Crystal, Symmetry, Theory, Remark, Highest optical phonon frequency at Γ [cm^-1]
GeSi4C, Cm, PET-MAD-S 1.6 (machine-learned potential), without LO-TO splitting, 724
Hf2ZrCN, R3m, PBEsol, without LO-TO splitting, 591